DFT results

Formula, Symmetry, Case, Theory, Remark, Result
orthorhombic GaIr4Mn3, #47, "biaxial ε_∥ = -0.8%, (001) plane", HSE, -, calculated band gap 0.00 eV
SrHgAs, P-6m2, -, r²SCAN, -, crystal density 7.300 g/cm^3; average nearest-neighbour interatomic distance 2.951 Å; length of lattice vector a 4.658 Å; c lattice constant 4.395 Å; average distance from the Hg site to its 3 nearest neighbors 2.689 Å
cubic HfAg3KTe4, #215, -, r²SCAN, -, orientationally averaged effective hole mass (harmonic average) 0.558 m₀; elastic constant C11 37.43 GPa; elastic constant C12 22.04 GPa; elastic constant C44 -2.84 GPa
monoclinic Ga2Hf7O6, #12, -, r²SCAN, -, average distance from the Hf site to its first coordination shell 2.202 Å
hexagonal RuTa2C, #194, under an applied pressure of 15 GPa, HSEsol, -, calculated band gap 0.00 eV
tetragonal Al2RhRu2Ti, #99, -, r2SCAN+rVV10, -, average DOS within approximately ±0.2 eV of the Fermi level 0.314 states/eV per atom
tetragonal PdPt5V4, #123, -, LDA, doubtful: it includes the strain energy of another functional's geometry, formation energy -0.51 eV atom⁻¹
Hf5ZrSe8, P1, -1% uniaxial strain along [001], r²SCAN, -, cell volume per atom 21.9 Å3/atom